Calculations on one impact of a neutral 50 eV Kr atom on fluorinated ($\bar{1}$11)-oriented surface of monoclinic-phase HfO$_2$ with fluorine at 18.3 atoms per square nanometre (incident along the normal, on a line that passes 1.14 Å from F 1.0 Å above the top and 1.30 Å from Hf 0.5 Å below the top, slab at 0 K) with r2SCAN meta-GGA (remark: not checked against measurements; a longer run might end differently; one trajectory, not a mean; too near zero to tell its sign) yield an E(relaxed slab) + E(departed species at rest) − E(initial slab) − E(free projectile) of 0.34 eV. With r²SCAN+rVV10 on r²SCAN geometries, we obtain for one impact of a neutral 50 eV Ar atom on adsorbate-free amorphous Al$_2$O$_3$ (incident along the normal, on a line that passes 0.83 Å from O 1.5 Å below the top and 1.21 Å from Al 1.9 Å below the top, slab at 0 K) (remark: not checked against measurements; one trajectory, not a mean; a learned potential made the glass) a ΔE$_{lasting}$ = E(relaxed slab with Ar) + E(whatever left it, at rest) − E(untouched slab) − E(free Ar) of 3.98 eV. With RPBE on r²SCAN geometries, we obtain for one impact of a neutral 50 eV Ar atom on (2×1)-reconstructed silicon (100) surface with one hydrogen atom bonded to each dimer atom (incident at 75° from the normal, on a line that passes 1.61 Å from H 1.4 Å above the top and 0.75 Å from H 1.4 Å above the top, slab at 0 K) (remark: not checked against measurements; one trajectory, not a mean) an E(relaxed slab) + E(departed species at rest) − E(initial slab) − E(free projectile) of 2.68 eV. Calculations on one impact of a neutral 25 eV Ar atom on rearranged amorphous SiO$_2$ with F (incident along the normal, aimed at a point 0.1 Å from the highest atom, which is F, on a line that passes 0.10 Å from F 0.8 Å above the top and 1.02 Å from Si 0.4 Å below the top, slab at 0 K) with r2SCAN meta-GGA (remark: not checked against measurements; a longer run might end differently; the slab is thin for this impact; one trajectory, not a mean; a learned potential made the glass) yield an E(relaxed slab) + E(departed species at rest) − E(initial slab) − E(free projectile) of 4.67 eV.